clean amorphous InGaZnO$_{4}$ surface, one impact of a neutral 25 eV H atom, normal incidence (θ = 0°), target point 0.1 Å from the highest In atom, passing 1.69 Å from O at top level and 0.10 Å from In 1.2 Å beneath the top, slab held at 0 K, depth below the uppermost host atom (negative values above it) by r2SCAN molecular dynamics (remark: the pseudopotentials make the closest collision's repulsion too high; one trajectory, not a mean; a learned potential made the glass) → depth of the projectile at t = 5.4 fs -0.03 Å, depth of the projectile at t = 6.4 fs -0.63 Å, depth of the projectile at t = 7.3 fs -1.23 Å, depth of the projectile at t = 8.2 fs -1.83 Å
F-bearing amorphous Al$_{2}$O$_{3}$, rearranged, one impact of a neutral 15 eV Ar atom, perpendicular incidence, impact site 0.1 Å from the centre of the largest hollow among the top atoms, path missing Al (1.4 Å below the top) by 0.39 Å and O (0.9 Å below the top) by 1.55 Å, slab temperature 0 K, depth origin at the host's highest atom, increasing downward by r2SCAN molecular dynamics (remark: one trajectory, not a mean; a learned potential made the glass) → depth of the projectile at t = 71.8 fs -0.57 Å, depth of the projectile at t = 92.3 fs -1.10 Å, depth of the projectile at t = 114.8 fs -1.71 Å